Simulation summary

monoclinic SnPbS2 (010) surface (space group C2/m), 8.2 Å thin film
functional: HISS
calculated energy band gap: 2.10 eV
experiment: bulk SnPbS2 (Pnma): optical gap 1.05 eV

monoclinic Ag2Ca3F8 (100) surface (space group P2/m), 20.0 Å thin film
functional: LDA
remark: doubtful: it includes the strain energy of another functional's geometry
surface energy per unit area: 0.34 J m-2

triclinic silver orthoarsenate (Ag3AsO4) (space group P-1), substitutional nitrogen on the oxygen site (2-fold site), 1 in every 16 substituted
functional: PBEsol+D3(BJ)
remark: doubtful: the moment doesn't fit the electron count, so bands are partly filled on this k-mesh
calculated gap between the highest occupied and lowest unoccupied levels: 0.000 eV

tetragonal SnCd4S5 (space group I4/mmm)
functional: r²SCAN
average volume per atom: 21.1 A^3/atom

trigonal AuIr2La3Mg3 (space group P31m)
functional: GGA-PBEsol
D(E) averaged from about 0.4 eV below to about 0.4 eV above E_F: 0.657 states/eV per atom

trigonal Sn2TeS6 (space group P-31m)
functional: rVV10
remark: without LO-TO splitting
highest optical phonon frequency at Γ: 306 1/cm

monoclinic Ta2ScYO8 (space group P2)
functional: LDA
calculated energy band gap: 4.08 eV

tetragonal Au3PdLa2Ge4 (space group P-4m2), substitutional gallium on the germanium site (site 2 of 3), 1 in every 16 substituted
functional: r²SCAN
unit-cell edge length a: 4.444 angstrom
lattice parameter c: 10.46 angstrom
doped-site bond distance d_avg, averaged over the 4 nearest neighbours: 2.598 angstrom
relative change in volume per atom: -0.193 %

half-Heusler RhScTe, substitutional nickel on the rhodium site, 1 in every 8 substituted
functional: r²SCAN
unit-cell edge length a: 6.262 angstrom
doped-site bond distance d_avg, averaged over the 8 nearest neighbours: 2.685 angstrom
relative change in volume per atom: -0.672 %

monoclinic BiPd2Ca2 (010) surface (space group C2/c), 11.3 Å thin film
functional: HSE
remark: doubtful: it includes the strain energy of another functional's geometry
surface energy per unit area: 0.73 J m-2

Sc3S2 (space group R-3m)
functional: r²SCAN
ΔH_f: -1.72 eV/atom

tetragonal PbHgTe2 (space group P4/mmm)
functional: MS2
remark: doubtful
D(E) averaged from about 0.4 eV below to about 0.4 eV above E_F: 0.439 states/eV per atom

tetragonal Sn6Ni4Y (001) surface (space group I-42m), 13.9 Å thin film
functional: HSE12s
D(E) averaged from about 0.2 eV below to about 0.2 eV above E_F: 0.375 states/eV per atom

monoclinic CrBaSeO6 (space group C2)
functional: PBEsol+DMFT
largest local d moment surviving at long times in the paramagnet: 1.989 μB
highest instantaneous on-site magnetic moment of the d electrons: 2.348 μB

monoclinic BiAcKCsTe4 (space group P2/m)
functional: HSE
average volume per atom: 42.4 A^3/atom

Ca4Ru2CoIrSn8 (space group Cm)
functional: HSE
remark: doubtful: it includes the strain energy of another functional's geometry
ΔE_mix vs. Amm2 Ca2RuIrSn4 and Amm2 Ca2RuCoSn4: 0.095 meV/atom

Ni2CuAl3 (space group P4/mmm), (110) surface, 8.2 Å film
functional: rev-vdW-DF2
remark: doubtful
D(E) averaged from about 0.2 eV below to about 0.2 eV above E_F: 0.378 states/eV per atom

monoclinic SnLa2CaN (space group P2/m), substitutional sulfur on the nitrogen site, 1 in every 6 substituted
functional: GGA-PBEsol
substitution energy: -0.14 eV

monoclinic CuScBaTe3 (010) surface (space group P21/m), 8.5 Å thin film
functional: r²SCAN
ionization potential: 4.82 eV

monoclinic CuAg2 (space group C2/m)
functional: HSE03
D(E) averaged from about 0.4 eV below to about 0.4 eV above E_F: 0.255 states/eV per atom

orthorhombic NiPS (100) surface (space group Pca21), 10.9 Å thin film
functional: LDA
work function: 5.25 eV

Hf4ZnGa (space group P4/mcc), Tl substituting for Ga, 1 in 4
functional: vdW-DF3-opt1
D(E) averaged from about 0.4 eV below to about 0.4 eV above E_F: 1.174 states/eV per atom

orthorhombic NiRuSi (space group Pnma)
functional: MACE-MPA-0 (machine-learned potential)
remark: without LO-TO splitting
highest optical phonon frequency at Γ: 347 1/cm

orthorhombic Fr2Se3 (space group Cmc21)
functional: GGA-PBEsol
lowest optical phonon frequency at Γ (imaginary shown as negative): 17.45 1/cm

monoclinic ReMoTaSe6 (space group Cm)
functional: PET-OMAD-S+D3(BJ) (machine-learned potential)
ΔH_f: -0.62 eV/atom

trigonal TiHf3S4Se4 (space group P-3m1), substitutional nitrogen on the sulfur site (site 2 of 2), 1 in every 12 substituted
functional: r2SCAN+D3(BJ)
unit-cell edge length a: 3.624 angstrom
lattice parameter c: 23.61 angstrom
doped-site bond distance d_avg, averaged over the 3 nearest neighbours: 2.048 angstrom
relative change in volume per atom: -2.649 %

V2Ta3C5, thin (100)-oriented layer, ≈9-Å-thick layer, film plane {211} in the underlying cubic frame, outermost Ta exchanged for Nb
functional: r²SCAN
D(E) averaged from about 0.2 eV below to about 0.2 eV above E_F: 0.341 states/eV per atom

YLuW2N6 (space group C2/c)
functional: RS-DDH
calculated energy band gap: 3.24 eV

tetragonal Pt2Fe (space group I4/mmm)
functional: GGA-PBEsol
average volume per atom: 13.9 A^3/atom

orthorhombic GaCo5Mn6 (010) surface (space group Cmmm), 6.0 Å thin film
functional: HSE
work function: 3.97 eV

cubic BiAg4Sb (space group F-43m), neutral silver-site vacancy, calculated in a cell of 24 atoms
functional: TM
D(E) averaged from about 0.4 eV below to about 0.4 eV above E_F: 0.410 states/eV per atom

Mg3Pd4In2 (space group P-3m1), Sn substituting for In, 1 in 8
functional: rMS-RPBEl
remark: doubtful: it includes the strain energy of another functional's geometry
substitution energy: -0.19 eV